Calculated properties

Compound; Space group; System; Functional; Remark; Result
Al2 Cu3 Ni2; R3m; -; PET-OMat-S (machine-learned potential); -; bulk elastic modulus 134 GPa
Pt1 Si1 Ti1; F-43m; +1% axial strain in the [001] direction; CHGNet 0.3.0 (machine-learned potential); -; atomic volume 17.0 Å3/atom
Ge1 O4 Ti1; Cmmm; fixed SnGeO4 cell; DFT (PBE); -; "average nearest-neighbor distance 1.993 Å; mean distance d_avg of the 6 nearest atoms from the Ti site 2.022 Å"
Ga1 In1 Mg1 O4; R3m; -; DFT (PBE); doubtful; directionally averaged hole effective mass (harmonic mean) 2.901 m_0